First-principles data

| Compound | Space group | System | Functional | Remark | ρ_res [micro-ohm cm] | Concentration-normalised residual resistivity of the defects [μΩ cm per % of sites] |
|---|---|---|---|---|---|---|
| W | Im-3m | random distribution of interstitial boron, defect-to-lattice-site ratio 3.0:100, frozen ions, orientationally averaged | LDA + Kubo-Greenwood on PBEsol geometries | not checked against measurements; spin-orbit coupling, which is left out, would probably raise it | 16.1 | 5.4 |